compound & symmetry & functional & polycrystalline shear wave velocity [km/s] & Debye characteristic temperature from elastic data [K] \\
\hline
ordered SrSe0.8Te0.2 & Immm & PBEsol & 2.407 & 252.9 \\
Ba2GeS2Se2 & P21/m & PBEsol & 1.866 & 203.3 \\